{"formula": "HfMoS2Te2", "sg": "P-6m2", "xc": "BEEF-vdW", "formation energy [eV per atom]": -0.84}
{"formula": "triclinic C54H58Si2", "sg": "P-1", "xc": "r²SCAN+D3(BJ)", "remark": "doubtful: it includes the strain energy of another functional's geometry", "formation energy [eV per atom]": -0.09}
{"formula": "rhombohedral Pd3 S1 Se1 Tl2", "sg": "R3m", "xc": "DFT-PBEsol", "formation energy [eV per atom]": -0.37}
{"formula": "hexagonal ordered TiSe1.5Te0.5", "sg": "P-6m2", "xc": "hybrid DFT (HSE06)", "remark": "doubtful: it includes the strain energy of another functional's geometry", "formation energy [eV per atom]": -1.03}
{"formula": "trigonal C1 N2 Ti1 Zr2", "sg": "P3m1", "xc": "TPSS", "remark": "doubtful: it includes the strain energy of another functional's geometry", "formation energy [eV per atom]": -1.56}
{"formula": "orthorhombic Cu1 Rh1 Se4 Sn1", "sg": "Imma", "xc": "DFT (r2SCAN)", "formation energy [eV per atom]": -0.48}
{"formula": "orthorhombic C1 O2", "sg": "Pbcn", "xc": "MACE-MPA-0 (machine-learned potential)", "remark": "doubtful: it includes the strain energy of another functional's geometry", "formation energy [eV per atom]": -1.50}
{"formula": "PdInCl6", "sg": "P-1", "xc": "DFT (r2SCAN)", "formation energy [eV per atom]": -0.85}
{"formula": "Fe3In", "sg": "P63/mmc", "xc": "MS-PBEl", "remark": "doubtful: it includes the strain energy of another functional's geometry", "formation energy [eV per atom]": 0.05}
{"formula": "orthorhombic ordered HfSTe0.5Se0.5", "sg": "Imm2", "xc": "DFT (r2SCAN)", "formation energy [eV per atom]": -1.52}
{"formula": "tetragonal Ca1 Ga6 Ir1", "sg": "P4/mmm", "xc": "MS-PBEl", "formation energy [eV per atom]": -0.42}
{"formula": "MgIn2GeN4", "sg": "Pmm2", "xc": "DFT (LDA)", "remark": "doubtful: it includes the strain energy of another functional's geometry", "formation energy [eV per atom]": -0.41}
{"formula": "rhombohedral Pt1 S6 Sn1 Ti1", "sg": "R3", "xc": "r²SCAN+D3(BJ)", "formation energy [eV per atom]": -0.82}
{"formula": "trigonal Ga1 Y3 Zn2", "sg": "P-3m1", "xc": "AM05", "remark": "doubtful: it includes the strain energy of another functional's geometry", "formation energy [eV per atom]": -0.45}
{"formula": "tetragonal Al2 As1 Ga1 P2", "sg": "I4mm", "xc": "DFT-PBEsol", "formation energy [eV per atom]": -0.22}
{"formula": "orthorhombic Ga2 N1 Zn1", "sg": "Cmcm", "xc": "PET-OMat-S (machine-learned potential)", "formation energy [eV per atom]": 0.16}
{"formula": "cubic Mn4 Ti1 W1", "sg": "F-43m", "xc": "MS2", "formation energy [eV per atom]": -0.06}
{"formula": "orthorhombic Ga1 N1 Zr3", "sg": "Cmcm", "xc": "OFR2", "remark": "doubtful: it includes the strain energy of another functional's geometry", "formation energy [eV per atom]": -1.19}
{"formula": "monoclinic ordered Hf0.5Ti0.5TaSi4", "sg": "P2", "xc": "DFT (LDA)", "remark": "doubtful: it includes the strain energy of another functional's geometry", "formation energy [eV per atom]": -0.58}
{"formula": "orthorhombic ordered In0.4Al0.6As0.6Sb0.4", "sg": "Imm2", "xc": "MS0", "remark": "doubtful: it includes the strain energy of another functional's geometry", "formation energy [eV per atom]": -0.34}
{"formula": "monoclinic Pt1 S3 Se1 V1", "sg": "Pm", "xc": "r²SCAN+rVV10", "formation energy [eV per atom]": -0.72}
{"formula": "BaSnCuSe3", "sg": "P21/m", "xc": "MACE-MPA-0 (machine-learned potential)", "formation energy [eV per atom]": -0.88}
{"formula": "Hf4WMn5", "sg": "P4/mmm", "xc": "rev-vdW-DF2", "remark": "doubtful: it includes the strain energy of another functional's geometry", "formation energy [eV per atom]": -0.17}
{"formula": "orthorhombic C1 Ge3 Si2 Ta2", "sg": "Cmm2", "xc": "hybrid DFT (HSE06)", "remark": "doubtful: it includes the strain energy of another functional's geometry", "formation energy [eV per atom]": 0.34}
{"formula": "hexagonal In1 Sb1", "sg": "P-6m2", "xc": "rev-vdW-DF2", "formation energy [eV per atom]": 0.11, "measured": "In1 Sb1 (F-43m): formation enthalpy -0.158 eV/atom (298.15 K)"}
{"formula": "Au4SnSb", "sg": "P4mm", "xc": "DFT-PBEsol", "formation energy [eV per atom]": -0.06}
{"formula": "Ga2SbAs", "sg": "P-6m2", "xc": "SevenNet-l3i5 (machine-learned potential)", "formation energy [eV per atom]": 0.03}
{"formula": "tetragonal Au1 Si2", "sg": "I4/mmm", "xc": "DFT-PBEsol", "formation energy [eV per atom]": 0.36}
{"formula": "rhombohedral C5 Cr4 Ti1", "sg": "R-3m", "xc": "hybrid DFT (HSE06)", "formation energy [eV per atom]": 0.06}
{"formula": "CoCuSn3", "sg": "P63mc", "xc": "MACE-MPA-0 (machine-learned potential)", "formation energy [eV per atom]": -0.03}
{"formula": "hexagonal Cd1 Ga2 Hf1 O6", "sg": "P-6m2", "xc": "mBEEF", "remark": "doubtful: the cell isn't fully relaxed", "formation energy [eV per atom]": -1.88}
{"formula": "cubic V3Si", "xc": "MS-B86bl", "formation energy [eV per atom]": -0.46, "measured": "formation enthalpy -36 kcal/mol (298 K)"}